We ran r2SCAN meta-GGA on NiIrB (No. 43) (remark: metallic, and in good metals electrons carry most of the heat) and found that its ratio of bulk to shear moduli (K/G) is 3.15, its speed of sound (longitudinal) is 5.07 km/s, its transverse speed of sound is 2.39 km/s, its average elastic wave velocity vm is 2.69 km/s, its Debye temperature is 359 K and its minimal lattice thermal conductivity (k_min) is 1.1 W/(m K).

When SrPd2InSi (No. 129) is calculated with r2SCAN meta-GGA (remark: metallic, and in good metals electrons carry most of the heat), the ratio of bulk to shear moduli (K/G) is 3.16, the speed of sound (longitudinal) is 4.25 km/s, the transverse speed of sound is 2.00 km/s, the average elastic wave velocity vm is 2.25 km/s, the Debye temperature is 245 K and the minimal lattice thermal conductivity (k_min) is 0.61 W/(m K).

We ran r2SCAN meta-GGA on KBe4(BO3)3 (No. 13) and found that its ratio of bulk to shear moduli (K/G) is 1.74, its speed of sound (longitudinal) is 8.76 km/s, its transverse speed of sound is 5.00 km/s, its average elastic wave velocity vm is 5.56 km/s, its Debye temperature is 791 K and its minimal lattice thermal conductivity (k_min) is 2.4 W/(m K).

We ran r2SCAN meta-GGA on SrCa14Mg (No. 123) (remark: metallic, and in good metals electrons carry most of the heat) and found that its ratio of bulk to shear moduli (K/G) is 1.96, its speed of sound (longitudinal) is 4.23 km/s, its transverse speed of sound is 2.33 km/s, its average elastic wave velocity vm is 2.60 km/s, its Debye temperature is 222 K and its minimal lattice thermal conductivity (k_min) is 0.41 W/(m K).